FeLa2Pt3Si4 (P-4m2, no. 115)
functional: r2SCAN meta-GGA
heat of formation: -1.03 eV/atom